PBEsol run on K2MgC2O6 (R-3m) finished: calculated band gap = 4.02 eV
HISS run on TaCoGe (P4/nmm), uniaxially strained by +1.5% along [001], zero transverse strain finished: density of states within about 0.2 eV of the Fermi level = 0.269 states/eV per atom, energy relative to the unstrained cell = 4.353 meV/atom, uniaxial stress, positive in tension = 6.553 GPa
SOGGA11 run on V4Au (I4/m), using the Ta4Au cell parameters finished: density of states within about 0.2 eV of the Fermi level = 1.484 states/eV per atom
RS-DDH run on KAgCdSe2 (P2/c) finished: calculated band gap = 2.85 eV
HSE06 run on Y2Zr3Zn2 (R3m) finished: calculated band gap = 0.00 eV
HSEsol run on Rb2ThAu2Se4 (C2/m), on the lattice of Rb2ThAu2Te4 finished: calculated smallest direct gap = 1.772 eV
r²SCAN run on Ti5In (P4/mmm) finished: resistivity times mean free path, ρλ (along c) = 99.67 10⁻¹⁶ Ω m²
RPA@r²SCAN run on MgIn2TiO6 (R3) finished: energy of formation = -2.48 eV/atom
MACE-MPA-0 (machine-learned potential) run on Mg2Mn2Ti (I4/mmm) finished: volume = 17.1 Å³/atom
r²SCAN run on TiIrCoAl (F-43m), using the HfIrCoAl cell parameters finished: lowest optical phonon at the zone centre (negative if imaginary) = 153.2 cm⁻¹
r²SCAN run on InZn2 (C2/m) finished: density of states within about 0.2 eV of the Fermi level = 0.274 states/eV per atom
PBEsol run on YZrCu2In2 (P-6m2) finished: lowest optical phonon at the zone centre (negative if imaginary) = 95.46 cm⁻¹